With r2SCAN+rVV10, we obtain for H2 adsorbed on a full inhibitor layer of butanoic acid (bound by nPrCOOH + NH2* → C4H7O2* + NH3; 4.3 per nm²) on amorphous Si3N4 with 4.3 NH2 and 4.3 NH per nm² (1.16 nm² cell) (remark: this method missed its lab check on layers' densities and losses; one patch of a glass that a learned potential made; the slab has a lower form) a ΔE_ads for the molecularly adsorbed state (negative = stable) of -0.09 eV.
With optB88-vdW//r2SCAN+rVV10, we obtain for HfCl4 adsorbed on a full inhibitor layer of HCOOH (bound by HCOOH + OH* → CHO2* + H2O; 4.1 per nm²), less one molecule per cell, on OH-terminated amorphous SiO2 (4.1 OH nm⁻²) (slab cell with a surface area of 1.45 nm²) (remark: not checked against measurements; one patch of a glass that a learned potential made; the slab has a lower form) a ΔE_ads for the molecularly adsorbed state (negative = stable) of -1.05 eV.
With rev-vdW-DF2//r2SCAN+rVV10, we obtain for pentakis(dimethylamido)tantalum adsorbed on a full inhibitor layer of acetic acid (bound by AcOH → C2H3O2* + ½ H2; 7.4 per nm²), less one molecule per cell, on clean W(110) (slab cell with a surface area of 1.48 nm²) (remark: not checked against measurements) a ΔE_ads for the molecularly adsorbed state (negative = stable) of -0.51 eV.
With rev-vdW-DF2//r2SCAN+rVV10, we obtain for benzoic acid adsorbed on OH-terminated amorphous Al2O3 (7.2 OH nm⁻²) (slab cell with a surface area of 1.11 nm²) (remark: not checked against measurements; includes a surface proton's move; one patch of a glass that a learned potential made; the slab has a lower form) a ΔE_ads for the molecularly adsorbed state (negative = stable) of -1.47 eV.
Calculations on butanoic acid adsorbed on clean Ru(0001) (slab cell with a surface area of 1.01 nm²) with optB88-vdW//r2SCAN+rVV10 (remark: not checked against measurements) yield a ΔE_ads for the molecularly adsorbed state (negative = stable) of -1.12 eV.
With optB88-vdW//r2SCAN+rVV10, we obtain for (cyclopentadienyl)tris(dimethylamido)hafnium adsorbed on a full inhibitor layer of ethanethiol (bound by EtSH → C2H5S* + ½ H2; 6.1 per nm²) on clean Cu(111) (slab cell with a surface area of 1.48 nm²) (remark: not checked against measurements) a ΔE_ads for the molecularly adsorbed state (negative = stable) of -0.71 eV.
Calculations on GeH4 adsorbed on p(2×2) asymmetric-dimer structure of clean Si(100) (slab cell with a surface area of 1.18 nm²) with rev-vdW-DF2//r2SCAN+rVV10 (remark: this method missed its lab check on desorption) yield a ΔE_ads for the molecularly adsorbed state (negative = stable) of -0.42 eV.
Calculations on H2O adsorbed on a full inhibitor layer of 3-hexyne (bound by hexyne → C6H9* + ½ H2; 2.8 per nm²) on TiN(100) (clean surface) (slab cell with a surface area of 1.78 nm²) with optB88-vdW//r2SCAN+rVV10 (remark: r2SCAN+rVV10 missed its lab check on layers' densities and losses) yield a ΔE_ads for the molecularly adsorbed state (negative = stable) of -1.04 eV.
Calculations on bis(ethylcyclopentadienyl)ruthenium adsorbed on a full inhibitor layer of acetylacetone (enol) (bound by Hacac + OH* → C5H7O2* + H2O; 3.3 per nm²), less one molecule per cell, on OH-terminated amorphous HfO2 (6.7 OH nm⁻²) (slab cell with a surface area of 1.19 nm²) with HSE06-D3(BJ)//r2SCAN+rVV10 (remark: not checked against measurements; crowded by its periodic images; one patch of a glass that a learned potential made) yield a ΔE_ads for the molecularly adsorbed state (negative = stable) of -0.88 eV.
Calculations on bis(cyclopentadienyl)dihydridomolybdenum adsorbed on a full inhibitor layer of aniline (bound by aniline → C6H6N* + ½ H2; 2.6 per nm²) on clean Mo(110) (slab cell with a surface area of 1.54 nm²) with r2SCAN+rVV10 (remark: not checked against measurements) yield a ΔE_ads for the molecularly adsorbed state (negative = stable) of -0.77 eV.